Calculated properties

HfTiO4 (space group P321); SevenNet-l3i5 (machine-learned potential); V/N 26.3 Å3/atom
monoclinic Co2PdNiGe4 (space group Pm, monoclinic); DFT (PBEsol); density of states within about 0.4 eV of the Fermi energy 0.424 states/eV per atom
monoclinic ordered In0.5Ga0.5AlSe3 (space group Cm, monoclinic); r2SCAN meta-GGA; lattice parameter a 16.83 Å; b lattice parameter 3.804 Å; c-axis length 10.77 Å; β (conventional cell) 124.6 deg
zinc blende Si0.5Ge0.5 (space group F-43m, cubic), (110) slab, H-terminated 7.9 Å slab; HSE06@PBE; computed minimum vertical band gap 1.865 eV
orthorhombic Mg3Cu5 (space group C222, orthorhombic); DFT (PBEsol); V/N 13.7 Å3/atom
trigonal NbW2MoSe8 (space group P3m1, trigonal); r2SCAN+D3(BJ); lattice parameter a 3.337 Å; c-axis length 25.95 Å
monoclinic Si9C8N (space group Cm, monoclinic), pair arrangement: intermediate; DFT-LDA; minimum N–N separation 4.312 Å
cubic AlN (space group F-43m, cubic), Ge_Al defect, substitution level 1/27; r2SCAN+rVV10 (remark: doubtful); M_tot per cell 0.333 Bohr magnetons; largest local magnetic moment (spin contribution) 0.008 Bohr magnetons